First-principles data

Within r2SCAN+rVV10, CsKWS4 (space group P21/m) is found to have a splitting of the top two valence bands of 0.00 eV.